Simulation summary

Compound; Symmetry; Case; Functional; Remark; Pair binding energy (positive when binding is favorable) [eV]
Cu; Fm-3m; Al-Ru pair (Al on Cu's site and Ru on Cu's site), 108-site supercell, 3.55 Å apart, on lattice sites 3.57 Å apart, sharing 4 host neighbours; RPBE on rescaled r²SCAN geometries; the same calculation in r2SCAN missed its lab check on indium's pairs in Cu and Ag; 0.049